A neutral Tc vacancy (6-fold site) in C14 Laves phase ScTc2 (space group P63/mmc) (36-atom cell, Sc-rich) was studied in PET-OMAD-S (machine-learned potential), where its formation energy equals 2.50 eV. Within BEEF-vdW, a neutral missing scandium atom (v(Sc)) (8-fold site) in orthorhombic Sc6Zn5Si (space group Cmmm, no. 65) (36-atom host supercell) is found to have a DOS near E_F (about ±0.4 eV) of 0.795 states/eV per atom.